Computed values

BaAl₄ [I4/mmm], (100) facet, 11.3 Å film by GGA-PBEsol → mean nearest-neighbor separation 2.832 Å, film thickness (nucleus to nucleus) 9.251 Å, minimum atomic pair distance r_min 2.643 Å
hcp platinum [P6₃/mmc], (112̄0) facet, 9.7 Å film by RPBE (remark: doubtful: it includes the strain energy of another functional's geometry) → specific surface energy 1.73 J/m² [measured: Pt (Fm-3m): mean surface energy 2.28 J/m² (polycrystal)]
LaYScAlO₆ [R3] by SevenNet-l3i5 (machine-learned potential) → V/N 12.1 Å3/atom
InGa₂P₃ [Cm], neutral gallium vacancy defect (Vac(Ga)), 30-atom cell, from the pure elements by MACE-MPA-0 (machine-learned potential) → formation enthalpy 2.65 eV
ordered Al₀.₇₅Ga₀.₂₅P [P4̄3m] by optB88-vdW → V/N 20.9 Å3/atom
protactinium nitride (PaN) [Fm3̄m], protactinium-site tantalum (Ta(Pa)), 1 in 27 by r²SCAN → density of states within about 0.4 eV of the Fermi energy 0.653 states/eV per atom
WAlBi [I4mm] by GGA-PBE → unit-cell parameter a 3.523 Å, lattice constant c 9.119 Å
In₂CS [R3m], neutral indium vacancy defect (Vac(In)) (4-fold site), 28-atom cell, from the pure elements by GGA-PBEsol → formation enthalpy 2.43 eV
Hg2ZnS3 [Imm2] by PET-MAD-S 1.6 (machine-learned potential) → elastic-constant Debye temperature TD 196.6 K
ScAl₂N₃ [P6₃mc], nitrogen-site carbon (C(N)) (next to 3 Al and 1 Sc), 4.17% C by PBE0 (remark: doubtful) → computed widest gap in the density of states around EF 2.558 eV
Mg4SeTe3 [P-4m2], P substituting for Se, 1 in 4 by LAK (remark: doubtful: it includes the strain energy of another functional's geometry) → energy of substitution 2.73 eV
MnFeP₂ [Pmn2₁] by r²SCAN (remark: doubtful: it includes the strain energy of another functional's geometry) → enthalpy of formation -0.42 eV per atom